{"formula": "PtPdSi", "sg": "Amm2", "case": "+1.5% uniaxial strain along [100]", "xc": "DFT (r2SCAN)", "density of states within about 0.2 eV of the Fermi level [states/eV per atom]": 0.210, "energy relative to the unstrained cell [meV/atom]": 0.632, "uniaxial stress, positive in tension [GPa]": 1.047}
{"formula": "LiAgHgTaTe₄", "sg": "P222", "xc": "hybrid DFT (HSE06)", "density of states within about 0.2 eV of the Fermi level [states/eV per atom]": 0.132}
{"formula": "Ta₃Ag₂", "sg": "I4/mmm", "xc": "DFT (PBEsol)", "density of states within about 0.2 eV of the Fermi level [states/eV per atom]": 0.600, "shear modulus (Hill average) [GPa]": 74.04, "Young's modulus (Hill average) [GPa]": 195.5, "elastic constant C11 [GPa]": 248.1, "elastic constant C12 [GPa]": 170.0, "elastic constant C13 [GPa]": 137.2}
{"formula": "ScMnGe", "sg": "P4/nmm", "xc": "hybrid DFT (HSE06)", "density of states within about 0.2 eV of the Fermi level [states/eV per atom]": 0.350, "spin polarisation near the Fermi level [%]": -55.96, "largest spin moment on one atom [μB]": 3.842}
{"formula": "In₂B₃N₄As", "sg": "Imm2", "xc": "DFT (LDA)", "density of states within about 0.2 eV of the Fermi level [states/eV per atom]": 0.209}
{"formula": "CV2", "sg": "P-3m1", "case": "-1% biaxial strain in the (11-20) plane", "xc": "DFT (PBEsol)", "density of states within about 0.2 eV of the Fermi level [states/eV per atom]": 0.543, "mean Fermi velocity [10⁵ m/s]": 2.191, "energy relative to the unstrained cell [meV/atom]": 3.515, "mean in-plane stress, positive in tension [GPa]": -5.333}
{"formula": "NbRh₂Zn", "sg": "I4/mmm", "xc": "DFT (PBEsol)", "density of states within about 0.2 eV of the Fermi level [states/eV per atom]": 0.380, "mean Fermi velocity [10⁵ m/s]": 5.699, "shear modulus (Hill average) [GPa]": 83.17, "Young's modulus (Hill average) [GPa]": 223.0, "elastic constant C11 [GPa]": 291.5, "elastic constant C12 [GPa]": 188.4}
{"formula": "Ti₃Pd₂NiGa₂Al", "sg": "Amm2", "xc": "DFT (r2SCAN)", "density of states within about 0.2 eV of the Fermi level [states/eV per atom]": 0.599}